Calculated properties

Crystal & Symmetry & Case & Method & Remark & Enthalpy of formation [eV atom⁻¹] \\
\hline
rhombohedral Lu$_6$MoO$_{12}$ & - & - & MS-B86bl & doubtful: it includes the strain energy of another functional's geometry & -3.11 \\
MgLa$_2$CoCu & P4/mmm, #123 & - & MACE-MPA-0 (machine-learned potential) & - & 0.04 \\
LiSc4Ir2 & R-3m & - & MACE-MPA-0 (machine-learned potential) & - & -0.69 \\
lithium metagermanate & Imm2, #44 & - & DFT-HSE06 & - & -1.99 \\
LaHgGa & P63/mmc & - & DFT-PBEsol & - & -0.60 \\
KScIn$_2$Br$_6$ & R3, #146 & ordered R3 structure with 70% unlike-atom pairs & DFT-r2SCAN & - & -1.58 \\
CaZnGe2O6 & R-3 & - & WC & - & -2.01 \\
YAgCuPb & F-43m & - & DFT-HSE06 & doubtful: it includes the strain energy of another functional's geometry & -0.27 \\